Simulation summary

crystal; space group; system; method; result
orthorhombic Pt₄CoFeTa₂; Cmmm; on the lattice of Ta2FeCoNi4; DFT (LDA); magnetization M 0.25 μB/atom
rhombohedral B₂PSb; R3m; +1.5% biaxial strain in the (0001) plane; DFT-r2SCAN; V/N 15.2 A^3/atom